{"compound": "Ir(CH2CHCH2)(CO)3* + O* → Ir(CO)3* + CH2CH(CH2)O* on Ir(100)", "method": "harmonic transition-state theory on optB88-vdW//rev-vdW-DF2", "remark": "the same calculation in rev-vdW-DF2 missed its lab check on barriers; no saddle was found on the path", "log10 of the forward rate constant in s⁻¹ (200 °C, per site at unit coverages)": -11.0, "log10 of the forward rate constant in s⁻¹ (300 °C, per site at unit coverages)": -6.5, "log10 of the forward rate constant in s⁻¹ (400 °C, per site at unit coverages)": -3.3, "log10 of the backward rate constant in s⁻¹ (300 °C, per site at unit coverages)": -7.9}
{"compound": "RhCl(CO)2(a) → Rh(CO)2(a) + Cl(a) on the Rh(211) surface with a preadsorbed hydrogen density of 11.2 atoms/nm²", "system": "A = 1.07 nm²", "method": "harmonic transition-state theory on r2SCAN+rVV10//rev-vdW-DF2", "remark": "the same calculation in rev-vdW-DF2 missed its lab check on clean surfaces' barriers; the barrier may be too high, as the path starts above the reactants' lowest state; the slab's lower magnetic state isn't used; may be too fast, as any rise to the separated fragments isn't counted", "log10 of the forward rate constant in s⁻¹ (200 °C)": 8.2, "log10 of the forward rate constant in s⁻¹ (300 °C)": 9.0, "log10 of the forward rate constant in s⁻¹ (400 °C)": 9.5}